Computed values

[transition-state theory on rev-vdW-DF2//r2SCAN+rVV10] bare W(110), reaction Hf(NMe2)4 → C8H23HfN4* + H* (by C-H scission; Hf(NMe2)4 = tetrakis(dimethylamido)hafnium) at a full inhibitor layer of (dimethylamino)dimethyl(3,3,3-trifluoropropyl)silane (bound by SiMe2(C2H4CF3)(NMe2) → SiC6H13NF3* + CH3*; 1.3 per nm²), less one molecule per cell,, 1.48 nm² cell, gas at 10 Pa (remark: not checked against measurements; with estimated vibrations): log10 of the site-normalized net reaction rate in s⁻¹ at 150 °C, with competing channels neglected = 4.1, log10 of the site-normalized net reaction rate in s⁻¹ at 250 °C, with competing channels neglected = 4.1, log10 of the site-normalized net reaction rate in s⁻¹ at 350 °C, with competing channels neglected = 4.0
[RPBE//r2SCAN+rVV10] bare NiSi(010) surface, indexed in Pnma with b as the shortest axis, reaction Ru(dmbd)(CO)3 → Ru(dmbd)(CO)2* + CO* (Ru(dmbd)(CO)3 = tricarbonyl(2,3-dimethylbutadiene)ruthenium), 1.13 nm² supercell (remark: not checked against measurements; the slab has a lower form): ΔE_rxn (separated reactants → adsorbed products) = -0.20 eV
[r2SCAN+rVV10] bare Rh(111), reaction C4H9S* → C4H9* + S* at a full inhibitor layer of butanethiol (bound by BuSH → C4H9S* + ½ H2; 7.0 per nm²), 0.99 nm² cell (remark: this method missed its lab check on layers' densities and losses; r2SCAN+rVV10's magnetism here may be an artefact; the products may lie far above their lowest places): ΔEr (products adsorbed on the surface) = 1.32 eV
[transition-state theory on r2SCAN+rVV10] amorphous HfO2 surface with an OH density of 6.7 nm⁻², reaction O-H* + InMe3 → O-InMe2* + CH4 (InMe3 = trimethylindium) at a full inhibitor layer of (dimethylamino)trimethylsilane (bound by SiMe3(NMe2) + H* → SiC3H9* + C2H7N; 2.5 per nm²), lateral cell area 1.19 nm², under 10 Pa of gas (remark: not checked against measurements; one patch of a glass that a learned potential made; with estimated vibrations): log10 of the site-normalized net reaction rate in s⁻¹ at 150 °C, with competing channels neglected = -0.8, log10 of the site-normalized net reaction rate in s⁻¹ at 250 °C, with competing channels neglected = -1.4, log10 of the site-normalized net reaction rate in s⁻¹ at 350 °C, with competing channels neglected = -1.7
[transition-state theory on rev-vdW-DF2//r2SCAN+rVV10] O-Ru(dmpd)*-decorated amorphous TiO2 (4.1 OH per nm²), made by O-H* + Ru(dmpd)2 → O-Ru(dmpd)* + Hdmpd, H2 adsorbed, lateral cell area 1.46 nm², under 10 Pa of gas (remark: not checked against measurements; one patch of a glass that a learned potential made; the precursor's own reaction is doubtful): log10(equilibrium coverage) of the molecularly adsorbed species at 250 °C, as a fraction of sites and with reactions neglected = -7.6
[rev-vdW-DF2//r2SCAN+rVV10] hydroxylated (0001) face of hexagonal wurtzite ZnO with OH in bridging positions at 5.6 groups per nm², MoCl5 adsorbed on a full inhibitor layer of (dimethylamino)trimethylsilane (bound by SiMe3(NMe2) + H* → SiC3H9* + C2H7N; 2.8 per nm²), 1.44 nm² supercell (remark: not checked against measurements; the polar slab has an unscreened field): ΔE_ads for the molecularly adsorbed state (negative = stable) = -0.44 eV
[transition-state theory on rev-vdW-DF2//r2SCAN+rVV10] bare (111) face of copper, reaction [C6H6N]* + HfCp2Me2 → Me* + [C6H6N]Hf(C5H5)2Me (HfCp2Me2 = bis(cyclopentadienyl)dimethylhafnium) at a full inhibitor layer of aniline (bound by aniline → C6H6N* + ½ H2; 5.4 per nm²), less one molecule per cell,, lateral cell area 1.48 nm², under 10 Pa of gas (remark: not checked against measurements; a surface atom is drawn up, over an unknown barrier; with estimated vibrations): −kB d ln k_des/d(1/T) of the gaseous product at 250 °C = 1.07 eV, log10 k_des (k_des in s⁻¹) for the gaseous product at 250 °C = 8.6
[HSE06-D3(BJ)//r2SCAN+rVV10] amorphous Ta2O5 with 4.7 OH per nm², carrying the product of O-H* + MoCp2H2 → O-MoH(C5H5)2* + H2, reaction MoH(C5H5)2* + H2 → MoH2(C5H5)2* + H* (with that H on an atom that held the fragment, and then MoC10H12 leaves to the gas), 1.27 nm² cell (remark: not checked against measurements; one patch of a glass that a learned potential made; the precursor's own reaction is doubtful; the slab has a lower form): ΔE_rxn (separated reactants → adsorbed products) = -0.49 eV, overall energy change of reaction from isolated reactants to isolated products = 1.10 eV, product desorption energy = 1.59 eV